At the GGA-PBEsol level, Sr5N2S2 [C2/m] shows a calculated energy gap of 0.8 eV.

At the r²SCAN level, a rhodium atom occupying a molybdenum lattice site (Rh_Mo) in WC-type MoC (1 in every 18 substituted) shows a D(E) averaged from about 0.4 eV below to about 0.4 eV above EF of 0.233 states/eV per atom.